Simulation summary

rigid-ion Morse (force field) predicts that hexagonal BaO3Ti (P63/mmc, no. 194) (uniaxial [1-100] strain of -2%) has a strain-induced change in total energy of 3.468 meV per atom and a longitudinal stress in uniaxial tension (+) or compression (−) of -4.222 GPa. SCAN predicts that GaSi (P63mc, no. 186) (remark: doubtful: it includes the strain energy of another functional's geometry) has a formation energy per atom of 0.36 eV atom⁻¹. PET-OMAD-S (machine-learned potential) gives CaCo2Se4 (Fd-3m, no. 227) a bulk elastic modulus of 78 GPa. DFT (r2SCAN) gives NbO8SbSc2 (Cm, no. 8) (remark: without LO-TO splitting) a highest-frequency Γ mode without LO–TO splitting of 869 cm-1. SevenNet-l3i5 (machine-learned potential) predicts that Ge2HfO8Sn (I-4, no. 82) (remark: without LO-TO splitting) has a highest-frequency Γ mode without LO–TO splitting of 756 cm-1. DFT (r2SCAN) gives As4Ga3In (Amm2, no. 38) (+1.5% (001) biaxial strain) a mean atomic volume of 24.5 Å^3/atom. PET-OMAD-S (machine-learned potential) predicts that PbSZr (P4/nmm, no. 129) (-3% (001) biaxial strain) has a strain-induced change in total energy of 29.45 meV per atom and an avg. in-plane stress (+ = tension) of -7.937 GPa. rev-vdW-DF2+U gives Al4Ba (I4/mmm, no. 139) a near-Fermi-level density of states (DOS, window half-width ≈ 0.2 eV) of 0.265 states/eV per atom. DFT (PBEsol) gives Fe2InO4 (R-3m, no. 166) a near-Fermi-level density of states (DOS, window half-width ≈ 0.2 eV) of 0.528 states/eV per atom, a near-EF spin polarization of -86.88 % and a maximum local spin moment of 3.812 μ_B. HSE06@PBE gives MgZnTe2 (Cm) a theoretical energy gap of 2.40 eV. GW (G₀W₀@LDA) predicts that antifluorite K2Te has a theoretical energy gap of 3.56 eV. PBE0@PBE gives a 2D sheet of In6SSe5 (both in-plane lattice constants changed by +1%) (remark: doubtful) an electron affinity (EA) of 4.00 eV. DFT (PBEsol) predicts that GeSi4C5 (I-4) (on the lattice of SnSi4C5) has a lowest optical phonon frequency at Γ (imaginary shown as negative) of 266.3 cm-1, an average electronic part of the relative permittivity of 7.502 and a directionally averaged long-wavelength refractive index of 2.739. DFT-LDA gives CO8Si2Sn (P-4m2, no. 115) (remark: without LO-TO splitting) a highest-frequency Γ mode without LO–TO splitting of 1249 cm-1. DFT (r2SCAN) gives SrNiCO4 (Ccc2) a net magnetization of 0.00 Bohr magnetons per atom. PBE+D3 predicts that alpha-PbO2-type O2Sn (remark: doubtful) has a hole eff. mass (directional harmonic avg.) of 2.294 m₀. PET-OMAD-S (machine-learned potential) gives GaInN2 (P3m1, no. 156) (under 3 GPa) (remark: without LO-TO splitting) a highest-frequency Γ mode without LO–TO splitting of 657 cm-1. DFT (PBE) predicts that BrCl2CsSn (P4/mmm, no. 123) has a hole eff. mass (directional harmonic avg.) of 0.091 m₀. DFT (PBE) predicts that Cu2Mg3O5 (Immm, no. 71) has a ρ of 4.804 g/cc, a ⟨dNN⟩ of 2.116 Å, an a of 3.028 Å, a lattice parameter b of 4.261 Å, a c of 15.00 Å and a mean distance between the copper site and the 6 closest atoms of 2.143 Å. DFT (PBE) gives CdMgO6Sn2 (R3, no. 146) (+1.5% (11-20) biaxial strain) a mean atomic volume of 12.8 Å^3/atom. DFT (PBE) predicts that CrMg2O6Ti (P4/mmm, no. 123) has a ρ of 3.756 g/cc, a ⟨dNN⟩ of 2.032 Å, an a of 3.774 Å, a c of 7.587 Å and a mean distance between the magnesium site and the 12 closest atoms of 2.674 Å. DFT (r2SCAN) gives La3Mn2O7 (Cmcm) a maximum local spin moment of 4.140 μ_B. optB88-vdW predicts that TiTaAlC (P63mc) has a near-Fermi-level density of states (DOS, window half-width ≈ 0.2 eV) of 0.349 states/eV per atom. DFT (PBE) predicts that B20 MnSi (-1% (001) biaxial strain) has a ρ of 6.023 g/cc, a ⟨dNN⟩ of 2.278 Å, a minimum distance from Mn to its nearest neighbors of 2.278 Å, a longest Mn bond length in the first coordination shell of 2.784 Å and an out-of-plane strain ε⊥ for the (001) orientation of 0.600 %. When unstrained MnSi (cubic, P213) is measured, the density is 5.98 g/cm³.